Simulation summary

isolated slab with 12 metal-atom layers built from bulk ferroelectric Pca21 ZrO₂ in the (011) orientation, polarization along c, 1 F⁻ adsorbed on the positive surface and 1 O replaced by F on the negative surface per 38 Å² cell; r2SCAN+rVV10 (remark: not checked against measurements); mean bond length of F bound to 2 cations (at the polarization's negative face) 2.21 Å; mean Bader charge of F bound to 2 cations (at the polarization's negative face) -0.79 e; mean bond length of O bound to 2 cations (at the polarization's negative face) 2.03 Å; mean Bader charge of O bound to 2 cations (at the polarization's negative face) -1.27 e; mean bond length of O bound to 3 cations (at the polarization's negative face) 2.13 Å; mean Bader charge of O bound to 3 cations (at the polarization's negative face) -1.32 e
a free-standing (001) film of 6 cation layers cut from polar orthorhombic (Pca21) HfO2, polar axis c, with 1 HF taken up on each face per 26 Å² cell, faces named by its polarization as cut; r2SCAN+rVV10 (remark: not checked against measurements; the film left that phase as it relaxed, and what it became depends on the search); mean bond length of F bound to 2 cations (at the polarization's negative face) 2.17 Å; mean Bader charge of F bound to 2 cations (at the polarization's negative face) -0.77 e; mean bond length of O bound to 2 cations (at the polarization's negative face) 1.96 Å; mean Bader charge of O bound to 2 cations (at the polarization's negative face) -1.24 e; mean bond length of O bound to 3 cations (at the polarization's negative face) 2.08 Å; mean Bader charge of O bound to 3 cations (at the polarization's negative face) -1.30 e
isolated slab with 6 metal-atom layers built from bulk ferroelectric Pca21 Hf₀.₅Zr₀.₅O₂ in the (001) orientation, polar axis along c, alternating Hf/Zr layers, uptake of 2 HF per 26 Å² on each face, face polarity labels taken from the as-cut slab; r2SCAN+rVV10 (remark: not checked against measurements; the film left that phase as it relaxed, and what it became depends on the search); mean bond length of F bound to 2 cations (at the polarization's positive face) 2.15 Å; mean Bader charge of F bound to 2 cations (at the polarization's positive face) -0.78 e; mean bond length of O bound to 3 cations (at the polarization's positive face) 2.07 Å; mean Bader charge of O bound to 3 cations (at the polarization's positive face) -1.29 e; mean bond length of OH bound to 2 cations (at the polarization's positive face) 2.15 Å; mean Bader charge of OH bound to 2 cations (at the polarization's positive face) -0.65 e